Computed values

Q: What does r²SCAN-D4//ωB97X-D3(BJ) give for the gas-phase dissociative electron attachment e⁻ + SO(OH)2 → SO(OH)⁻ + OH (parent molecule: sulfurous acid) (remark: not checked against measurements)?
A: The minimum energy thermochemically required for the reaction at 0 K is 2.13 eV.

Q: What does r²SCAN with a full core hole give for an O atom (neighbours In at 2.07 Å (which has 5 O), In at 2.08 Å (6 O), In at 2.10 Å (5 O); 2.94 Å from the defect) at an O vacancy (charge +2; the missing O was bonded to 3 In; nearest metals In at 2.4 Å, In at 2.6 Å, In at 2.8 Å, In at 3.8 Å and In at 3.9 Å) in non-crystalline In2O3 (broadening = 1 eV, energy calibrated to expt. ZnO peak) (remark: such values missed their lab check; a learned potential made the glass)?
A: The oxygen K-edge XAS onset (0.25 Mb cross-section threshold) is 530.95 eV, the spectral centroid Ec of the oxygen K-edge absorption in the range 528 to 548 eV is 538.24 eV, the position of the 1st of 3 absorption peaks at the O K edge is 532.6 eV, the photon energy of O K-edge absorption peak 2 of 3 is 535.7 eV and the energy of the 3rd of 3 absorption maxima at the oxygen K edge is 539.6 eV.

Q: What does r²SCAN-D4/SMD//B3LYP-D4 give for the wet-etch step in which HF in water breaks the Si-O bond of the SiO2 cluster model Si(OSiH3)F2-OSiH3 (explicit solvation by 4 further H2O, 1 mol dm⁻³ etchant, by an associative mechanism) (remark: this method missed its lab check; in ωB97M-V/SMD it lies below a neighboring minimum, so is no barrier from that side)?
A: The G_rel of the 3rd TS (H transfer, T = 25 °C, zero at separated reactants) is 28.8 kJ/mol.

Task: estimate the scalar-relativistic Hartree-Fock result for a neutral Co atom interacting with a neutral Pd atom in vacuum (energies in the center-of-mass system, collision at zero impact parameter, lowest state found) (remark: not checked against measurements).
Answer: distance of closest approach at 3000 eV 0.4312 Å